Simulation summary

## Ti4AlSnC2 (P-6m2, #187)
DFT (PBEsol) results
enthalpy of formation: -0.8 eV per atom

## Cd2BeSeTe2 (P3m1, #156)
r2SCAN meta-GGA results
calculated band gap: 1.0 eV

## Mo3AsP2 (P-62c, #190)
rev-vdW-DF2 results
enthalpy of formation: -0.5 eV per atom

## Mg2LaTaO6 (C2/m, #12)
MACE-MPA-0 (machine-learned potential) results
lowest zone-center optical phonon frequency (negative if imaginary): -131.7 cm⁻¹

## zinc-blende MgSe (F-43m, #216), (111) biaxial strain, ε = +1.2%
r2SCAN meta-GGA results
mean atomic volume: 27 A^3/atom

## NbPd2Sn (Fm-3m, #225)
TPSS results
mean atomic volume: 17 A^3/atom

## SrHOI (P63mc, #186), 1.5 GPa
evGW0@PBEsol results
calculated band gap: 5.9 eV

## NaHf2N3 (P-3m1, #164)
DFT (PBEsol) results
enthalpy of formation: -1.6 eV per atom

## D022 TaPd3 (I4/mmm, #139)
DFT (PBEsol) results
lowest zone-center optical phonon frequency (negative if imaginary): 128.0 cm⁻¹

## GaScIn2N4 (Cmmm, #65)
r2SCAN+D3(BJ)-ATM+SOC results
calculated band gap: 1.4 eV

## Ag2Sc2S3Se (C2, #5), (001) biaxial strain, ε = +2%
r2SCAN meta-GGA results
remark: without LO-TO splitting
highest Γ-point phonon frequency: 344 cm⁻¹

## PbSi7 (P3m1)
r2SCAN meta-GGA results
lowest zone-center optical phonon frequency (negative if imaginary): 49.21 cm⁻¹